With r²SCAN, we obtain for trigonal Yb2CH2 in No. 164 a density of 9.09 g/cm³, an energy above competing phases of 157 meV/atom, a cohesive energy of 3.64 eV/atom and a states at Fermi level of 1.69 per eV per atom.